DFT results

| Compound | System | Theory | Mean length of the bonds involved in the stretch [Å] |
|---|---|---|---|
| Q³ α-cristobalite SiO<sub>2</sub>(101) surface (4.9 SiOH nm⁻²) | band of the antisymmetric Ru-C stretch of CH bonded to two C and Ru (mixed with the skeletal bend at CH bonded to two C and Ru; one mode per cell) at the reacting site before the step O-Ru(C5H5)* + H2O → O-Ru(OH)* + CpH (earlier: RuCp2 binds at O-H and loses Cp as CpH), 1.6 nm² cell | rev-vdW-DF2 | 2.096 |